Computed values

Formula & Symmetry & Case & Theory & Median of the energy distribution of optical transitions [eV] \\
\hline
calcium molybdenum oxide Ca2MoO5 & I4mm, No. 107 & - & ωB97X & 14.63 \\
wurtzite beryllium oxide & P6_3mc, No. 186 & - & PBEsol+D3(BJ) & 13.72 \\
SrSnO3 & Imma & Ba substituting for Sr, 25% Ba & SG4 & 8.214 \\
β-ruthenium tetraphosphide & - & - & B3LYP & 5.536 \\